Computed values

r2SCANh run on Zn8Ge8MoTe7O48 (space group P312) finished: formation energy = -1.48 eV per atom
optB86b-vdW run on cubic cesium silver bismuth chloride finished: formation energy = -1.55 eV per atom
r2SCANh run on Ga₁₅O₃₂SbZn₈ (space group No. 166) finished: formation energy = -1.96 eV per atom
r2SCAN run on Ba₃O₇Ta₂ (space group No. 139) finished: formation energy = -3.09 eV per atom